Formula, System, Functional, Remark, Result
the first transition state in the aqueous cleavage of the Si-O bond of Si(NHSiH3)2(OH)-OSiH3 (a cluster model of silicon oxynitride) by acid hydrolysis with H3O⁺, "3 further explicit waters, etchant at 1 mol/L, associative path; at this point: Si-O forms", B3LYP-D4/C-PCM, -, d(Si–O) for the bond to the leaving group 1.656 Å; magnitude of the imaginary frequency ν‡ 90 cm^-1; d(Si–O) of the forming bond 2.314 Å; angle between the incoming and leaving groups at the reaction center 176 degrees
gaseous SiOCl2⁺, "doublet, cation of: dichlorooxosilicon", ωB97X-D3(BJ), -, Si-O internuclear distance 1.618 Å; distance between the central Si atom and a coordinating Cl atom 1.934 Å; bond angle ∠(Cl–Si–Cl) 126 degrees; θ(Cl–Si–O) 117 degrees
second transition state of Si-O bond rupture in the wet etching of SiO₂ by aqueous H₂PO₄⁻ (cluster model Si(OH)₃-OSi(OH)₃), "3 further explicit waters, etchant at 1 mol/L, associative path; at this point: Si-O breaks and H transfer", B3LYP-D4/C-PCM, -, d(Si–O) for the bond to the leaving group 1.913 Å; magnitude of the imaginary frequency ν‡ 608 cm^-1
third intermediate in the aqueous cleavage of the Si-O bond of Si(OSiH3)2(NH2)-OSiH3 (a cluster model of silicon oxynitride) by HF, "3 further explicit waters, etchant at 1 mol/L, associative path; at this point: adduct", B3LYP-D4/C-PCM, -, d(Si–O) for the bond to the leaving group 1.718 Å; new Si–F bond length 1.690 Å; entering group–reaction centre–leaving group bond angle 96 degrees
eighth transition state in the aqueous cleavage of the Si-O bond of Si(NH2)2(OH)-OSiH3 (a cluster model of silicon oxynitride) by water (helped by H3PO4), "3 further explicit waters, etchant at 1 mol/L, associative path; at this point: H transfer", B3LYP-D4/C-PCM, -, d(Si–O) for the bond to the leaving group 1.857 Å; magnitude of the imaginary frequency ν‡ 635 cm^-1
second transition state in the aqueous cleavage of the Si-O bond of SiF2-O in the ring SiF2O(SiH2O)2 (a cluster model of strained SiO2) by OH⁻, "3 further explicit waters, etchant at 1 mol/L, associative path; at this point: Si-O breaks", B3LYP-D4/C-PCM, -, d(Si–O) for the bond to the leaving group 2.405 Å; magnitude of the imaginary frequency ν‡ 90 cm^-1
intermediate in the aqueous cleavage of the Si-O bond of Si(OSiH3)F2-OSiH3 (a cluster model of SiO2) by HF with acetic acid, "3 further explicit waters, etchant at 1 mol/L, its parts already together, associative path; at this point: adduct", B3LYP-D4/C-PCM, -, d(Si–O) for the bond to the leaving group 1.665 Å
"TS1 (aqueous Si–O cleavage by HF₂⁻, SiF₃-OSiH₃ cluster model of SiO₂)", "3 further explicit waters, etchant at 1 mol/L, associative path; at this point: Si-F forms and H transfer", B3LYP-D4/C-PCM, -, d(Si–O) for the bond to the leaving group 1.595 Å; magnitude of the imaginary frequency ν‡ 122 cm^-1; d(Si–F) of the forming bond 2.346 Å; angle between the incoming and leaving groups at the reaction center 81 degrees
"second transition state in the aqueous cleavage of the Si-O bond of Si(OH)-O at a corner of the prism Si6O9, on the edge between its two triangles, whose other corners bear H (a cluster model of SiO2) by HF2⁻", "3 further explicit waters, etchant at 1 mol/L, associative path; at this point: Si-F forms and H transfer", B3LYP-D4/C-PCM, -, d(Si–O) for the bond to the leaving group 1.716 Å; magnitude of the imaginary frequency ν‡ 220 cm^-1; d(Si–F) of the forming bond 2.220 Å; angle between the incoming and leaving groups at the reaction center 178 degrees
the first transition state in the aqueous cleavage of the Si-O bond of SiF3-OSO2OH (a cluster model of SiO2 in sulfuric acid) by HF with H3O⁺, "3 further explicit waters, etchant at 1 mol/L, its parts already together, associative path; at this point: Si-F forms and H transfer", B3LYP-D4/C-PCM, -, d(Si–O) for the bond to the leaving group 1.633 Å; magnitude of the imaginary frequency ν‡ 216 cm^-1; d(Si–F) of the forming bond 2.306 Å; angle between the incoming and leaving groups at the reaction center 79 degrees
"first transition state in the aqueous cleavage of the Si-O bond of SiF-O at a corner of the cage Si4O6, whose other corners bear H (a cluster model of SiO2) by H3PO4", "3 further explicit waters, etchant at 1 mol/L, associative path; at this point: Si-O forms", B3LYP-D4/C-PCM, -, d(Si–O) for the bond to the leaving group 1.657 Å; magnitude of the imaginary frequency ν‡ 99 cm^-1; d(Si–O) of the forming bond 2.390 Å; angle between the incoming and leaving groups at the reaction center 82 degrees
transition state in the aqueous cleavage of the Si-O bond of Si(CH3)2(OSi(CH3)3)-OSi(CH3)3 by acid hydrolysis with H3O⁺, "3 further explicit waters, etchant at 1 mol/L, direct path with no adduct; at this point: Si-O forms, Si-O breaks and H transfer", B3LYP-D4/C-PCM, the vibrations don't confirm a saddle, d(Si–O) for the bond to the leaving group 2.587 Å; magnitude of the imaginary frequency ν‡ 23 cm^-1; d(Si–O) of the forming bond 1.818 Å; angle between the incoming and leaving groups at the reaction center 177 degrees
fourth transition state in the aqueous cleavage of the Si-O bond of Si(OSiH3)(OH)2-OSiH3 (a cluster model of SiO2) by water (helped by NH4⁺), "3 further explicit waters, etchant at 1 mol/L, associative path; at this point: Si-O breaks", B3LYP-D4/C-PCM, -, d(Si–O) for the bond to the leaving group 2.185 Å; magnitude of the imaginary frequency ν‡ 89 cm^-1
second intermediate in the aqueous cleavage of the Si-O bond of Si(OH)3-OH by HF2⁻ with NH4⁺, "3 further explicit waters, etchant at 1 mol/L, its parts already together, associative path; at this point: adduct", B3LYP-D4/C-PCM, -, d(Si–O) for the bond to the leaving group 1.903 Å; new Si–F bond length 1.701 Å; entering group–reaction centre–leaving group bond angle 175 degrees
first intermediate in the aqueous cleavage of the Si-O bond of Si(OH)F2-OSiH3 (a cluster model of SiO2) by water (helped by NH4⁺), "3 further explicit waters, etchant at 1 mol/L, associative path; at this point: adduct", B3LYP-D4/C-PCM, -, d(Si–O) for the bond to the leaving group 1.645 Å
third transition state in the aqueous cleavage of the Si-O bond of Si(OSiH3)2(OH)-OSiH3 (a cluster model of SiO2) by water (helped by H2SO4), "3 further explicit waters, etchant at 1 mol/L, its parts already together, associative path; at this point: Si-O breaks and H transfer", B3LYP-D4/C-PCM, -, d(Si–O) for the bond to the leaving group 1.965 Å; magnitude of the imaginary frequency ν‡ 485 cm^-1
transition state of the first step in aqueous-phase Si-O cleavage of the SiO₂ model compound Si(OH)₃-OSiH₃ by F⁻, "3 further explicit waters, etchant at 1 mol/L, associative path; at this point: Si-F forms", B3LYP-D4/C-PCM, -, d(Si–O) for the bond to the leaving group 1.676 Å; magnitude of the imaginary frequency ν‡ 148 cm^-1; d(Si–F) of the forming bond 2.172 Å; angle between the incoming and leaving groups at the reaction center 177 degrees
second transition state in the aqueous cleavage of the Si-O bond of Si(CH3)(OH)2-OSiH3 (a cluster model of a low-k organosilicate) by water (helped by H2SO4), "3 further explicit waters, etchant at 1 mol/L, its parts already together, associative path; at this point: H transfer", B3LYP-D4/C-PCM, -, d(Si–O) for the bond to the leaving group 1.845 Å; magnitude of the imaginary frequency ν‡ 532 cm^-1
first intermediate in the aqueous cleavage of the Si-O bond of Si(OH)3-OSiH3 (a cluster model of SiO2) by HF with H3PO4, "3 further explicit waters, etchant at 1 mol/L, its parts already together, associative path; at this point: adduct", B3LYP-D4/C-PCM, -, d(Si–O) for the bond to the leaving group 1.783 Å; new Si–F bond length 1.715 Å; entering group–reaction centre–leaving group bond angle 178 degrees
the third intermediate in the aqueous cleavage of the Si-O bond of Si(OSiH3)F2-OSiH3 (a cluster model of SiO2) by NH3, "3 further explicit waters, etchant at 1 mol/L, associative path; at this point: adduct", B3LYP-D4/C-PCM, -, d(Si–O) for the bond to the leaving group 1.915 Å; new Si–N bond length 1.968 Å; entering group–reaction centre–leaving group bond angle 85 degrees
first intermediate in the aqueous cleavage of the Si-O bond of SiF3-OGe(OH)3 (a cluster model of SiGe's oxide) by acid hydrolysis with H3O⁺, "3 further explicit waters, etchant at 1 mol/L, associative path; at this point: adduct", B3LYP-D4/C-PCM, -, d(Si–O) for the bond to the leaving group 1.633 Å
fourth transition state in the aqueous cleavage of the Si-O bond of SiF3-OSiH3 (a cluster model of SiO2) by HO2⁻ (keeping its O-O bond), "3 further explicit waters, etchant at 1 mol/L, associative path; at this point: 3 H transfers", B3LYP-D4/C-PCM, -, d(Si–O) for the bond to the leaving group 1.791 Å; magnitude of the imaginary frequency ν‡ 497 cm^-1
"third transition state in the aqueous cleavage of the Si-O bond of Si(OH)-O at a corner of the cage Si4O6, whose other corners bear H (a cluster model of SiO2) by water", "3 further explicit waters, in pure water, associative path; at this point: Si-O breaks and H transfer", B3LYP-D4/C-PCM, -, d(Si–O) for the bond to the leaving group 2.118 Å; magnitude of the imaginary frequency ν‡ 184 cm^-1
second intermediate in the aqueous cleavage of the Si-O bond of Si(OH)F2-OSiH3 (a cluster model of SiO2) by two HF, "3 further explicit waters, etchant at 1 mol/L, its parts already together, associative path; at this point: adduct", B3LYP-D4/C-PCM, -, d(Si–O) for the bond to the leaving group 1.875 Å
second transition state of Si-O bond rupture in the wet etching of SiO₂ by aqueous HF₂⁻ (cluster model Si(OH)₃-OSiF₃), "3 further explicit waters, etchant at 1 mol/L, associative path; at this point: Si-O breaks and H transfer", B3LYP-D4/C-PCM, -, d(Si–O) for the bond to the leaving group 2.345 Å; magnitude of the imaginary frequency ν‡ 119 cm^-1
the first intermediate in the aqueous cleavage of the Si-O bond of Si(OH)3-OHf(OH)3 (a cluster model of a silicate of Hf) by acid hydrolysis with H3O⁺, "3 further explicit waters, etchant at 1 mol/L, associative path; at this point: adduct", B3LYP-D4/C-PCM, -, d(Si–O) for the bond to the leaving group 1.712 Å
fourth transition state in the aqueous cleavage of the Si-O bond of Si(OH)2F-OSi(OH)3 (a cluster model of SiO2) by acid hydrolysis with H3O⁺, "3 further explicit waters, etchant at 1 mol/L, associative path; at this point: Si-O breaks", B3LYP-D4/C-PCM, -, d(Si–O) for the bond to the leaving group 2.169 Å; magnitude of the imaginary frequency ν‡ 88 cm^-1
TS1 for Si–O cleavage by HF in the SiO₂ cluster model Si(OH)₃-OSi(OSiH₃)₃ in aqueous solution, "3 further explicit waters, etchant at 1 mol/L, associative path; at this point: Si-F forms and 3 H transfers", B3LYP-D4/C-PCM, -, d(Si–O) for the bond to the leaving group 1.687 Å; magnitude of the imaginary frequency ν‡ 176 cm^-1; d(Si–F) of the forming bond 2.120 Å; angle between the incoming and leaving groups at the reaction center 177 degrees
the first intermediate in the aqueous cleavage of the Si-O bond of SiH3-OH by HF2⁻, "3 further explicit waters, etchant at 1 mol/L, associative path; at this point: adduct", B3LYP-D4/C-PCM, -, d(Si–O) for the bond to the leaving group 1.899 Å; new Si–F bond length 1.759 Å; entering group–reaction centre–leaving group bond angle 178 degrees
transition state for H₂O + SiCl(OSiH₃)₃ → HCl + Si(OH)(OSiH₃)₃ in the gas phase, singlet path; second reactant: a molecular model of a chloride; surface modeled: silica, ωB97X-D3(BJ), -, bond-forming Si···O distance 1.83 Å; Si–O Mayer bond order (forming bond) 0.76
first transition state in the aqueous cleavage of the Si-O bond of Si(NHSiH3)2(OH)-OSiH3 (a cluster model of silicon oxynitride) by HF, "3 further explicit waters, etchant at 1 mol/L, associative path; at this point: Si-F forms and 2 H transfers", B3LYP-D4/C-PCM, -, d(Si–O) for the bond to the leaving group 1.687 Å; magnitude of the imaginary frequency ν‡ 162 cm^-1; d(Si–F) of the forming bond 2.193 Å; angle between the incoming and leaving groups at the reaction center 179 degrees
third transition state in the aqueous cleavage of the Si-O bond of Si(OSiH3)F2-OSiH3 (a cluster model of SiO2) by HF with HCl, "3 further explicit waters, etchant at 1 mol/L, its parts already together, associative path; at this point: Si-O breaks", B3LYP-D4/C-PCM, -, d(Si–O) for the bond to the leaving group 2.241 Å; magnitude of the imaginary frequency ν‡ 155 cm^-1